Calculated properties

* Hf3N in P6322, (11-20) surface, 13.8 Å film: DFT-r2SCAN mean nearest-neighbour distance 2.194 angstrom, film thickness (nucleus to nucleus) 12.61 angstrom, shortest interatomic contact 2.062 angstrom
* orthorhombic YAlN₂ in Pna2₁, #33, (010) surface, 10.5 Å thick: DFT-HSE06 mean nearest-neighbour distance 1.940 angstrom, film thickness (nucleus to nucleus) 8.987 angstrom, shortest interatomic contact 1.799 angstrom
* hexagonal AgGa₃Al in P6₃mc, #186, (10-10) surface, 10.2 Å thick: DFT-PBEsol mean nearest-neighbour distance 2.715 angstrom, film thickness (nucleus to nucleus) 9.177 angstrom, shortest interatomic contact 2.640 angstrom
* NaRhS2 in P-3m1, (11-20) surface, 5.4 Å film: DFT-r2SCAN mean nearest-neighbour distance 2.415 angstrom, film thickness (nucleus to nucleus) 3.872 angstrom, shortest interatomic contact 2.272 angstrom
* tetragonal Hf₂NbC₃ in I4/mmm, #139, (001) surface, 13.6 Å thick: DFT-r2SCAN mean nearest-neighbour distance 2.219 angstrom, film thickness (nucleus to nucleus) 11.33 angstrom, shortest interatomic contact 2.172 angstrom
* SrAg2GaS4 in I-42m, (100) surface, 16.8 Å film: DFT-r2SCAN mean nearest-neighbour distance 2.422 angstrom, film thickness (nucleus to nucleus) 16.26 angstrom, shortest interatomic contact 2.256 angstrom
* Ta5W4 in I4/mmm, (110) surface, 13.7 Å film: DFT-r2SCAN mean nearest-neighbour distance 2.745 angstrom, film thickness (nucleus to nucleus) 11.32 angstrom, shortest interatomic contact 2.734 angstrom
* LaGeI in P-3m1, sheet, 2 layers: r2SCAN+D3(BJ) mean nearest-neighbour distance 3.007 angstrom, thickness between the outermost atoms 20.02 angstrom, mean spacing of neighbouring layers 11.70 angstrom
* tetragonal YNbO₄ in I4₁/a, #88, (001) surface, 5.4 Å thick: DFT-HSE06 mean nearest-neighbour distance 1.906 angstrom, film thickness (nucleus to nucleus) 4.549 angstrom, shortest interatomic contact 1.818 angstrom
* orthorhombic Zr₂MoGe₆ in C222, #21, (001) surface, 13.7 Å thick: DFT-r2SCAN mean nearest-neighbour distance 2.683 angstrom, film thickness (nucleus to nucleus) 11.55 angstrom, shortest interatomic contact 2.627 angstrom
* cubic Mn₂IrSi in F-43m, #216, (110) surface, 6.1 Å thick: DFT-PBEsol (remark: doubtful) mean nearest-neighbour distance 2.450 angstrom, film thickness (nucleus to nucleus) 4.401 angstrom, shortest interatomic contact 2.413 angstrom
* rhombohedral ZrSe₂ in R-3m, #166, sheet, 3-layer: HSE06+D3 mean nearest-neighbour distance 2.683 angstrom, thickness between the outermost atoms 15.99 angstrom, mean spacing of neighbouring layers 6.430 angstrom